Within DFT-r2SCAN, tetragonal PbSi3 (P-4m2) is found to have a density of states N(E) averaged over approximately E_F ± 0.2 eV of 0.039 states/eV per atom.

Within rev-vdW-DF2, rhombohedral NiPt3S4 (R3m) is found to have a density of states N(E) averaged over approximately E_F ± 0.2 eV of 0.574 states/eV per atom.

Within DFT-r2SCAN, trigonal MoNbS3Se (P3m1) (at 4.5 GPa) is found to have a density of states N(E) averaged over approximately E_F ± 0.2 eV of 0.423 states/eV per atom.

Within DFT (LDA), orthorhombic Hf2SSe (Imm2) is found to have a density of states N(E) averaged over approximately E_F ± 0.2 eV of 0.073 states/eV per atom.

orthorhombic Al2NbRu3 (Cmmm) (+3.6% uniaxial strain along [001]) was studied in DFT-PBEsol, where its density of states N(E) averaged over approximately E_F ± 0.2 eV equals 0.406 states/eV per atom, its strain energy E_s equals 15.77 meV per atom and its longitudinal stress in uniaxial tension (+) or compression (−) equals 9.731 GPa.

orthorhombic Pd3Si3TaTi2 (Amm2) (+1.5% shear strain between [010] and [100]) was studied in DFT (LDA), where its density of states N(E) averaged over approximately E_F ± 0.2 eV equals 0.500 states/eV per atom.

monoclinic Co3Ru (C2/m) (on the lattice of FeCo3) was studied in DFT-PBE, where its density of states N(E) averaged over approximately E_F ± 0.2 eV equals 1.574 states/eV per atom, its mean magnitude of the group velocity on the Fermi surface equals 2.548 10⁵ m/s, its spin polarization near the Fermi level equals -11.56 % and its largest atomic spin magnetic moment equals 1.134 μB.

Within DFT-PBE, tetragonal As2BaCuNi (I-4m2) is found to have a density of states N(E) averaged over approximately E_F ± 0.2 eV of 0.587 states/eV per atom.

Within DFT-PBE, orthorhombic BaO3Y (Imma) is found to have a density of states N(E) averaged over approximately E_F ± 0.2 eV of 1.386 states/eV per atom.

Within DFT-PBE, trigonal AlAsBN (P3m1) is found to have a density of states N(E) averaged over approximately E_F ± 0.2 eV of 0.145 states/eV per atom.

Within DFT (LDA), Pd3AgCu2Sn2 (Pm) is found to have a density of states N(E) averaged over approximately E_F ± 0.2 eV of 0.388 states/eV per atom.

Within WC, orthorhombic IrPtSi2 (Pmn21) is found to have a density of states N(E) averaged over approximately E_F ± 0.2 eV of 0.134 states/eV per atom.